DFT results

Na2BiNpO6 (space group P21/c) by r²SCAN shifted to the HSE06 gap → real part of the refractive index at 589 nm with the electric field 20° off the a axis 2.56, principal refractive index at 589 nm (axis inclined 54° to c) 2.59, index of refraction for b-polarized light (589 nm) 2.60
C15H13NO3 (space group P-1) by r²SCAN+rVV10 shifted to the HSE06 gap → refractive index nearly perpendicular to (100) at a wavelength of 589 nm 1.55, refractive index n at 6° from [010] (λ = 589 nm) 2.05, index of refraction for c-polarized light (589 nm) 2.26
CaTa2O(P4O13)(P2O7) (space group C2/m) by r²SCAN shifted to the HSE06 gap → real part of the refractive index at 589 nm with the electric field 4° off the a axis 1.63, index of refraction for b-polarized light (589 nm) 1.66, refractive index approximately perpendicular to (001) at a wavelength of 589 nm 1.69
NaBi3O4Br2 (space group Amm2) by r²SCAN shifted to the HSE06 gap + SOC → refractive index for 589 nm light polarised parallel to the a-axis 2.42, index of refraction for b-polarized light (589 nm) 2.43, index of refraction for c-polarized light (589 nm) 2.23
CaY2O4 (space group Cmcm) by r²SCAN shifted to the HSE06 gap → refractive index for 589 nm light polarised parallel to the a-axis 1.96, index of refraction for b-polarized light (589 nm) 1.95, index of refraction for c-polarized light (589 nm) 1.89
Na4BaP2 (space group R-3m) by r²SCAN+rVV10 shifted to the HSE06 gap → refractive index perpendicular to the c axis at 589 nm 3.21, index of refraction for c-polarized light (589 nm) 3.41
F (elemental fluorine) (space group Cmce) by r²SCAN+rVV10 shifted to the HSE06 gap → refractive index for 589 nm light polarised parallel to the a-axis 1.24, index of refraction for b-polarized light (589 nm) 1.35, index of refraction for c-polarized light (589 nm) 1.60
SrMg3TiN4 (space group Cm) by r²SCAN shifted to the HSE06 gap → index of refraction for b-polarized light (589 nm) 2.38, refractive index at 589 nm normal to the ab plane 2.44, refractive index for 589 nm light polarised parallel to the a-axis 2.51
Sr3Cr2ZrO9 (space group C2) by r²SCAN+U shifted to the HSE06 gap → index of refraction for b-polarized light (589 nm) 2.33, principal refractive index at 589 nm (axis inclined 38° to c) 2.34, real part of the refractive index at 589 nm with the electric field 39° off the a axis 2.85
ZnMnF4 (space group Pnc2) by r²SCAN+U shifted to the HSE06 gap → refractive index for 589 nm light polarised parallel to the a-axis 1.53, index of refraction for b-polarized light (589 nm) 1.52, index of refraction for c-polarized light (589 nm) 1.52
Na4YNp3Se8 (space group R-3m) by r²SCAN+rVV10 shifted to the HSE06 gap → refractive index perpendicular to the c axis at 589 nm 3.27, index of refraction for c-polarized light (589 nm) 2.42
Rb3TaTe2S2 (space group Fmm2) by r²SCAN+rVV10 shifted to the HSE06 gap → refractive index for 589 nm light polarised parallel to the a-axis 2.19, index of refraction for b-polarized light (589 nm) 2.47, index of refraction for c-polarized light (589 nm) 2.27
LiBaBiCl6 (space group P312) by r²SCAN shifted to the HSE06 gap + SOC → refractive index perpendicular to the c axis at 589 nm 1.96, index of refraction for c-polarized light (589 nm) 1.93
MnTiTeO6 (space group P-31c) by r²SCAN+U shifted to the HSE06 gap → refractive index perpendicular to the c axis at 589 nm 2.20, index of refraction for c-polarized light (589 nm) 2.04
BaSnO3 (barium metastannate) (space group R-3m) by r²SCAN shifted to the HSE06 gap → refractive index perpendicular to the c axis at 589 nm 1.94, index of refraction for c-polarized light (589 nm) 1.96 [experiment: BaSnO3 (Pm-3m): refractive index 1.94 (single crystal, at 1000 nm, melt-grown); BaSnO3 (cubic perovskite, Pm-3m): refractive index 2.35 (single crystal, at 355 nm)]
SrCa2AsN (space group P4/mmm) by r²SCAN shifted to the HSE06 gap → refractive index perpendicular to the c axis at 589 nm 3.05, index of refraction for c-polarized light (589 nm) 3.11